Computed values

When BaPdSn₃ (I4mm, tetragonal) is calculated with DFT (r2SCAN), the ρ is 7.29 g/cm3, the energy relative to competing phases is -55 meV per atom, the atomisation energy per atom is 3.86 eV/atom and the density of states at the Fermi energy is 0.35 per eV per atom. We ran r2SCAN+U on Li₂CoGeO₄ (Pc, monoclinic) and found that its ρ is 4.00 g/cm3 and its energy relative to competing phases is -29 meV per atom. We ran DFT (r2SCAN) on Y₂TiO₅ (Pnma, orthorhombic) and found that its ρ is 5.74 g/cm3, its energy relative to competing phases is 100 meV per atom and its atomisation energy per atom is 7.03 eV/atom. When Ti4C3S (P63/mmc) is calculated with DFT (r2SCAN), the ρ is 4.77 g/cm3, the energy relative to competing phases is 11 meV per atom, the atomisation energy per atom is 6.76 eV/atom and the density of states at the Fermi energy is 0.20 per eV per atom.